Calculations on Au3InBi (P2/m) with PBE yield a formation energy of -0.01 eV/atom.
Calculations on a 2D form of ZrS2 (zirconium disulfide) (uniaxially strained by +0.75% along a shortest lattice vector) with PBE0@PBE yield a theoretical band gap of 2.88 eV.